DFT results

We ran hybrid DFT (HSE06) on Ag2GeSiTe4 (Fmm2) and found that its calculated E$_{g}$ (direct) is 0.656 eV.
We ran r²SCAN+D3(BJ) on C4H6P10 (P21/c) and found that its calculated E$_{g}$ (direct) is 0.455 eV.
When ordered Hg$_{0.4}$Cd$_{0.6}$Te (No. 160) is calculated with WC (remark: doubtful: the gap is so narrow that the bands may be crossed or inverted), the calculated E$_{g}$ (direct) is 0.098 eV.
We ran hybrid DFT (HSE06) on In$_{2}$ZrCl$_{6}$ (No. 162) (external pressure of 3 GPa) and found that its calculated E$_{g}$ (direct) is 2.311 eV.
We ran DFT (LDA) on MgCePd$_{2}$P$_{2}$ (No. 164) (remark: doubtful: the gap is so narrow that the bands may be crossed or inverted) and found that its calculated E$_{g}$ (direct) is 0.167 eV.
We ran hybrid DFT (HSE06) on HfPt$_{2}$Se$_{6}$ (No. 12) and found that its calculated E$_{g}$ (direct) is 1.611 eV.
We ran DD-RSH-CAM+SOC on Al$_{2}$Ga$_{4}$SbPAs$_{4}$ (No. 8) and found that its calculated E$_{g}$ (direct) is 1.301 eV.
When MgHCl (No. 194) ((11-20) in-plane biaxial strain of +1.5%) is calculated with DFT (r2SCAN), the calculated E$_{g}$ (direct) is 3.625 eV.